First-principles data

FrCs3I4 (Cmmm) / HSEsol / lowest Γ-point phonon frequency excluding acoustic modes (imaginary reported as negative) 18.47 cm-1
RbNaMg2Sb2 (P4mm), with the lattice vectors of RbNaMg2As2 / DFT (PBEsol) / computed E$_g$^dir 1.125 eV
Ta$_2$YScO$_8$ (#3) / r²SCAN+rVV10 (remark: doubtful) / electron effective mass 2.53 m_0
CuPt-ordered Ga$_{0.5}$Al$_{0.5}$As / mBEEF / atomic volume 22.9 Å3/atom